Computed values

compound  system  theory  remark  result
amorphous phase of InGaZnO<sub>4</sub> (270 K/ps quench)  Zn atom (bonded to 4 O; 3.77 Å from the defect) at an O vacancy (charge 0; the missing O was bonded to 2 In and 1 Ga; nearest metals Ga at 1.1 Å, In at 2.0 Å, In at 3.0 Å, Zn at 3.2 Å and In at 3.6 Å)  LAK on r2SCAN geometries  such values missed their lab check; a learned potential made the glass; includes a lasting rearrangement of the glass  quadrupole coupling C_Q of ⁶⁷Zn -30.9 MHz
amorphous Ga-Zn-O with Ga:Zn = 1:1  Zn atom (bonded to 4 O; 3.57 Å from the defect) at an O vacancy holding two H (charge +2; as one H on metal and a hydroxyl; the missing O was bonded to 2 Ga and 1 Zn; nearest metals Ga at 1.7 Å, Ga at 2.1 Å, Zn at 2.2 Å, Zn at 3.3 Å and Zn at 3.5 Å)  HSE06 on r2SCAN geometries  such values missed their lab check; a learned potential made the glass  quadrupole coupling C_Q of ⁶⁷Zn -26.3 MHz
amorphous 1:1:2 indium-gallium-zinc oxide  Zn atom (bonded to 5 O; to 4 O without the defect; 2.47 Å from the defect) at interstitial H (charge +1; as a hydroxyl; nearest metals Zn at 2.2 Å, Zn at 2.4 Å, Zn at 2.5 Å, Ga at 2.5 Å and In at 2.7 Å)  r²SCAN  such values missed their lab check; a learned potential made the glass; the sign means little, as η is near 1  quadrupole coupling C_Q of ⁶⁷Zn 21.2 MHz; field-gradient asymmetry η 0.93
amorphous 2:1:1 indium-gallium-zinc oxide  Zn atom (bonded to 5 O; 2.74 Å from the defect) at an O vacancy (charge 0; the missing O was bonded to 2 In and 1 Ga; nearest metals Ga at 1.6 Å, In at 1.9 Å, In at 2.6 Å, Zn at 2.7 Å and Zn at 2.9 Å)  HSE06 on r2SCAN geometries  such values missed their lab check; a learned potential made the glass  quadrupole coupling C_Q of ⁶⁷Zn 9.1 MHz
amorphous 1:1:4 indium-gallium-zinc oxide  Zn atom (bonded to 4 O at 1.97 to 2.09 Å), defect-free, quenched sample 1  LAK on r2SCAN geometries  such values missed their lab check; a learned potential made the glass; the sign means little, as η is near 1  quadrupole coupling C_Q of ⁶⁷Zn -10.8 MHz
amorphous 3:1:1 indium-gallium-zinc oxide  Zn atom (neighbours O at 1.95, 1.99 and 2.03 Å; H at 1.63 Å; nearest metal Zn at 2.79 Å; 1.63 Å from the defect) at interstitial H (charge -1; as H on metal; nearest metals Zn at 1.6 Å, Zn at 1.7 Å, In at 2.6 Å, In at 2.7 Å and In at 3.5 Å)  LAK on r2SCAN geometries  such values missed their lab check; a learned potential made the glass; usually not the lowest form at this charge; includes a lasting rearrangement of the glass; the sign means little, as η is near 1  quadrupole coupling C_Q of ⁶⁷Zn 13.6 MHz; field-gradient asymmetry η 0.89
amorphous 3:1:2 indium-gallium-zinc oxide  Zn atom (bonded to 4 O; to 5 O without the defect; 3.61 Å from the defect) at an O vacancy holding one H (charge -1; as H on metal; the missing O was bonded to 2 In, 1 Ga and 1 Zn; nearest metals Zn at 1.9 Å, Ga at 2.0 Å, In at 2.1 Å, In at 2.4 Å and Ga at 3.4 Å)  HSE06 on r2SCAN geometries  such values missed their lab check; a learned potential made the glass; it may ionize in a larger cell; metals trap two of the electrons, and in HSE06 such forms are almost never as stable as charge +1  quadrupole coupling C_Q of ⁶⁷Zn 19.1 MHz
amorphous Ga-Zn oxide (Ga:Zn = 1:2)  Zn atom (bonded to 4 O; 3.27 Å from the defect) at an O vacancy holding two H (charge +2; as one H on metal and a hydroxyl; the missing O was bonded to 1 Ga and 3 Zn; nearest metals Ga at 1.9 Å, Zn at 1.9 Å, Zn at 2.1 Å, Zn at 2.8 Å and Zn at 3.3 Å)  HSE06 on r2SCAN geometries  such values missed their lab check; a learned potential made the glass  quadrupole coupling C_Q of ⁶⁷Zn -25.4 MHz
amorphous In-Ga-Zn oxide (In:Ga:Zn = 4:2:3)  Zn atom (bonded to 4 O; 3.19 Å from the defect) at interstitial H (charge -1; as a hydroxyl; nearest metals Zn at 2.5 Å, In at 2.7 Å, In at 2.7 Å, In at 2.9 Å and Ga at 3.1 Å)  HSE06 on r2SCAN geometries  such values missed their lab check; a learned potential made the glass; it may ionize in a larger cell; metals trap two of the electrons, and in HSE06 such forms are almost never as stable as charge +1  quadrupole coupling C_Q of ⁶⁷Zn -18.6 MHz
amorphous 4:1:1 indium-gallium-zinc oxide  Zn atom (bonded to 4 O at 1.95 to 2.03 Å), defect-free, quenched sample 2  LAK on r2SCAN geometries  such values missed their lab check; a learned potential made the glass  quadrupole coupling C_Q of ⁶⁷Zn -16.3 MHz
amorphous Ga-Zn-O with Ga:Zn = 1:5  Zn atom (bonded to 4 O; 2.41 Å from the defect) at interstitial H (charge -1; as a hydroxyl; nearest metals Zn at 2.4 Å, Zn at 2.4 Å, Zn at 2.6 Å, Zn at 2.6 Å and Zn at 3.3 Å)  LAK on r2SCAN geometries  such values missed their lab check; a learned potential made the glass; it may ionize in a larger cell; metals trap two of the electrons, and in HSE06 such forms are almost never as stable as charge +1; includes a lasting rearrangement of the glass  quadrupole coupling C_Q of ⁶⁷Zn -21.8 MHz
amorphous 5:1:6 indium-gallium-zinc oxide  Zn atom (bonded to 5 O at 1.98 to 2.38 Å), defect-free, quenched sample 1  r²SCAN  such values missed their lab check; a learned potential made the glass  quadrupole coupling C_Q of ⁶⁷Zn 18.4 MHz; field-gradient asymmetry η 0.28
amorphous In-Zn-O with In:Zn = 1:1  Zn atom (bonded to 4 O; 3.79 Å from the defect) at an O vacancy (charge 0; the missing O was bonded to 2 In and 1 Zn; nearest metals In at 1.7 Å, Zn at 2.0 Å, In at 2.2 Å, In at 3.1 Å and Zn at 3.8 Å)  LAK on r2SCAN geometries  such values missed their lab check; a learned potential made the glass  quadrupole coupling C_Q of ⁶⁷Zn 20.1 MHz
amorphous In-Zn-O with In:Zn = 1:2  Zn atom (bonded to 4 O; 2.52 Å from the defect) at interstitial H (charge -1; as a hydroxyl; nearest metals Zn at 2.4 Å, Zn at 2.5 Å, In at 2.6 Å, In at 2.6 Å and In at 2.8 Å)  LAK on r2SCAN geometries  such values missed their lab check; a learned potential made the glass; it may ionize in a larger cell; metals trap two of the electrons, and in HSE06 such forms are almost never as stable as charge +1; includes a lasting rearrangement of the glass; the sign means little, as η is near 1  quadrupole coupling C_Q of ⁶⁷Zn 13.3 MHz
amorphous In-Zn-O with In:Zn = 2:1  Zn atom (bonded to 4 O at 1.95 to 2.00 Å), defect-free, quenched sample 2  LAK on r2SCAN geometries  such values missed their lab check; a learned potential made the glass  quadrupole coupling C_Q of ⁶⁷Zn -18.2 MHz
amorphous 1:4:1 indium-gallium-zinc oxide  Zn atom (bonded to 4 O; to 5 O without the defect; 3.74 Å from the defect) at interstitial H (charge -1; as a hydroxyl; nearest metals Ga at 2.4 Å, Ga at 2.4 Å, Ga at 2.5 Å, In at 2.7 Å and In at 2.9 Å)  HSE06 on r2SCAN geometries  such values missed their lab check; a learned potential made the glass; metals trap two of the electrons, and in HSE06 such forms are almost never as stable as charge +1; includes a lasting rearrangement of the glass  quadrupole coupling C_Q of ⁶⁷Zn 16.3 MHz
amorphous In-Zn-O with In:Zn = 1:3  Zn atom (bonded to 4 O; 3.60 Å from the defect) at an O vacancy holding one H (charge +1; as H on metal; the missing O was bonded to 2 In and 1 Zn; nearest metals Zn at 1.8 Å, In at 2.1 Å, Zn at 2.7 Å, In at 2.7 Å and Zn at 2.9 Å)  r²SCAN  such values missed their lab check; a learned potential made the glass; includes a lasting rearrangement of the glass  quadrupole coupling C_Q of ⁶⁷Zn -14.4 MHz; field-gradient asymmetry η 0.47
amorphous In-Zn-O with In:Zn = 1:5  Zn atom (bonded to 5 O; 3.52 Å from the defect) at an O vacancy (charge +2; the missing O was bonded to 3 In and 2 Zn; nearest metals In at 2.5 Å, In at 2.5 Å, Zn at 2.5 Å, In at 2.6 Å and Zn at 2.7 Å)  LAK on r2SCAN geometries  such values missed their lab check; a learned potential made the glass; the sign means little, as η is near 1  quadrupole coupling C_Q of ⁶⁷Zn -9.7 MHz
amorphous In-Ga-Zn oxide (In:Ga:Zn = 1:3:2)  Zn atom (bonded to 4 O; to 3 O without the defect; 3.06 Å from the defect) at an O vacancy (charge 0; the missing O was bonded to 3 In and 1 Ga; nearest metals Ga at 1.7 Å, In at 2.2 Å, In at 2.5 Å, In at 2.6 Å and Zn at 3.1 Å)  r²SCAN  such values missed their lab check; a learned potential made the glass  quadrupole coupling C_Q of ⁶⁷Zn 21.0 MHz; field-gradient asymmetry η 0.79
amorphous 2:2:1 indium-gallium-zinc oxide  Zn atom (bonded to 4 O; 2.95 Å from the defect) at interstitial H (charge -1; as a hydroxyl; nearest metals Zn at 2.5 Å, Ga at 2.5 Å, In at 2.8 Å, Zn at 2.8 Å and In at 3.0 Å)  LAK on r2SCAN geometries  such values missed their lab check; a learned potential made the glass; metals trap two of the electrons, and in HSE06 such forms are almost never as stable as charge +1  quadrupole coupling C_Q of ⁶⁷Zn 13.4 MHz
amorphous 5:1:3 indium-gallium-zinc oxide  Zn atom (bonded to 4 O; 3.68 Å from the defect) at an O vacancy (charge 0; the missing O was bonded to 2 In, 1 Ga and 1 Zn; nearest metals Ga at 1.8 Å, In at 2.1 Å, In at 2.1 Å, Zn at 2.5 Å and Ga at 3.5 Å)  HSE06 on r2SCAN geometries  such values missed their lab check; a learned potential made the glass; the sign means little, as η is near 1  quadrupole coupling C_Q of ⁶⁷Zn 16.9 MHz
amorphous In-Ga-Zn oxide (In:Ga:Zn = 2:3:1)  Zn atom (bonded to 5 O; 2.51 Å from the defect) at interstitial H (charge -1; as a hydroxyl; nearest metals Zn at 2.5 Å, Ga at 2.5 Å, Ga at 2.6 Å, Ga at 2.8 Å and Ga at 3.2 Å)  LAK on r2SCAN geometries  such values missed their lab check; a learned potential made the glass; metals trap two of the electrons, and in HSE06 such forms are almost never as stable as charge +1  quadrupole coupling C_Q of ⁶⁷Zn 5.3 MHz
amorphous 2:1:2 indium-gallium-zinc oxide  Zn atom (bonded to 4 O; 3.54 Å from the defect) at an O vacancy holding one H (charge +1; as H on metal; the missing O was bonded to 3 In; nearest metals In at 2.1 Å, In at 2.1 Å, In at 2.6 Å, In at 3.3 Å and Zn at 3.5 Å)  r²SCAN  such values missed their lab check; a learned potential made the glass  quadrupole coupling C_Q of ⁶⁷Zn 16.0 MHz; field-gradient asymmetry η 0.18
amorphous In-Ga-Zn oxide (In:Ga:Zn = 1:3:6)  Zn atom (neighbours O at 1.97, 2.08 and 2.09 Å; H at 1.56 Å; nearest metal Ga at 2.97 Å; 1.56 Å from the defect) at interstitial H (charge -1; as H on metal; nearest metals Zn at 1.6 Å, Ga at 2.4 Å, Zn at 2.8 Å, Zn at 2.9 Å and Zn at 3.0 Å)  HSE06 on r2SCAN geometries  such values missed their lab check; a learned potential made the glass; usually not the lowest form at this charge  quadrupole coupling C_Q of ⁶⁷Zn 28.7 MHz; field-gradient asymmetry η 0.83